Calculated properties

r2SCAN+rVV10 predicts that an iron-on-copper substitution (Fe_Cu) in Pt7Cu2 (P-31m, #162) (1 out of 6) (remark: doubtful: it includes the strain energy of another functional's geometry) has a substitution energy E_sub of -0.7 eV.
DFT-r2SCAN gives an yttrium-on-protactinium substitution (Y_Pa) in PaP2 (P4/nmm, #129) (1 out of 8) a substitution energy E_sub of -0.2 eV.
PET-OMAD-S (machine-learned potential) predicts that a zinc-on-iridium substitution (Zn_Ir) in B2 IrAl (Pm-3m, #221) (1 out of 16) has a substitution energy E_sub of 1.7 eV.
MACE-MPA-0 (machine-learned potential) gives an aluminum-on-silicon substitution (Al_Si) in Sc5SiS4 (I4/m, #87) (1 out of 4) a substitution energy E_sub of 1.7 eV.
DFT-PBEsol predicts that an yttrium-on-hafnium substitution (Y_Hf) (6-fold site) in Hf3Si2 (P4/mbm, #127) (1 out of 18) has a substitution energy E_sub of 0.7 eV.
SevenNet-l3i5 (machine-learned potential) gives a lead-on-germanium substitution (Pb_Ge) (site 1 of 5) in Ti4GaGe7 (C2, #5) (1 out of 28) a substitution energy E_sub of 1.4 eV.
DFT-PBEsol predicts that Nb substituting for V (site 3 of 3) in V10Si6C (P-31m) (1 in 20) has a substitution energy E_sub of -0.2 eV.
DFT-HSE06 predicts that an indium-on-gallium substitution (In_Ga) (2-fold site) in SrNi2Ga9 (P6/mmm, #191) (1 out of 18) (remark: doubtful: the cell's symmetry or starting geometry may have kept it from a lower structure) has a substitution energy E_sub of 0.7 eV.
PET-MAD-S 1.6 (machine-learned potential) gives F substituting for B (6-fold site) in Ru2B3 (P63/mmc) (1 in 24) a substitution energy E_sub of 1.0 eV.
DFT-PBEsol gives a nickel-on-chromium substitution (Ni_Cr) in EuCr2As2 (Immm, #71) (1 out of 16) a substitution energy E_sub of -0.6 eV.
SOGGA gives a zirconium-on-palladium substitution (Zr_Pd) in atokite (Pd3Sn) (1 out of 24) (remark: doubtful: it includes the strain energy of another functional's geometry) a substitution energy E_sub of -0.5 eV.
DFT-HSE06 gives Na substituting for Zr in Zr2Fe2In (P4/mbm) (1 in 12) (remark: doubtful) a substitution energy E_sub of 1.7 eV.